DFT results

| compound | symmetry | system | functional | remark | isotropic ²⁷Al HFCC [MHz] | b(²⁷Al) = (A∥ − A_iso)/2 [MHz] |
|---|---|---|---|---|---|---|
| wurtzite AlN | - | complex of O replacing N and Ge replacing Al (ON–GeAl), charge +1, spin 1/2, about Cs symmetry, nucleus: Al with 4 N at 1.87 to 1.90 Å, 3.09 Å from the atom with the most spin, mean of 2 alike | HSE06 | this charge is never the stable one; the isotropic part lacks core polarization | 21.0 | 1.56 |
| alpha-Al2O3 | R-3c | Zn on Al's site next to Zr on Al's site, charge +1, spin 1/2, about C1 symmetry, nucleus: Al with 6 O at 1.85 to 2.02 Å, 2.02 Å from the atom with the most spin | r2SCAN on HSE06 geometries | the isotropic part lacks core polarization | -8.37 | 0.58 |